Compound & Method & Remark & Minimum energy thermochemically required for the reaction at 0 K [eV] \\
\hline
electron-impact ion-pair formation from gas-phase NiHBr giving NiBr⁺ and H⁻ & B2GP-PLYP-D3(BJ)//ωB97X-D3(BJ) & not checked against measurements; a ground state's spin is unsure & 10.83 \\